At the ωB97M-V without VV10//ωB97X-D3(BJ) level, gaseous HfHF (name: fluorohydridohafnium) (remark: spin-contaminated) shows a total dipole moment of 1.41 D.
According to scalar-relativistic r2SCAN, the B + Ir system (two neutral atoms in free space) (lowest-lying state found, taken as positive with the positive pole at Ir) has a μ(R = 0.5 Å) of -3.01 D, a μ(R = 0.6 Å) of -2.78 D, a μ(R = 0.7 Å) of -2.68 D, a μ(R = 0.8 Å) of -0.75 D, a μ(R = 0.9 Å) of 0.23 D and a μ(R = 1 Å) of 1.21 D.